| formula | system | functional | remark | result |
|---|---|---|---|---|
| amorphous HfO2 with 6.7×10¹⁴ OH/cm² | reaction O-H* + Hf(NMe2)4 → O-Hf(NMe2)3* + HNMe2 (Hf(NMe2)4 = tetrakis(dimethylamido)hafnium) at a full inhibitor layer of phenylphosphonic acid (bound by PhPO3H2 + OH* → PC6H5O3* + H* + H2O; 3.3 per nm²), cell footprint 1.19 nm², gas pressure set to 10 Pa | transition-state theory on HSE06-D3(BJ)//r2SCAN+rVV10 | not checked against measurements; a lower path may exist; one patch of a glass that a learned potential made; with estimated vibrations | log10 of the rate constant of the reaction from the adsorbed state in s⁻¹ (250 °C) -16.4 |
| pristine TiN(100) | reaction Ru(acac)2(CO)2 → C12H13O6Ru* + H* (by C-H scission, with the H going to the surface's N; Ru(acac)2(CO)2 = bis(acetylacetonato)dicarbonylruthenium) at a full inhibitor layer of butanethiol (bound by BuSH → C4H9S* + ½ H2; 5.6 per nm²), less one molecule per cell,, cell footprint 1.78 nm² | optB88-vdW//r2SCAN+rVV10 | not checked against measurements; from a constrained structure, not a true saddle; the reference layer relaxed to a lower form | transition-state energy (relative to the separated reactants) 4.11 eV; shift of the transition-state energy by the inhibitor (inhibited less uninhibited surface, each at its best site) 6.00 eV |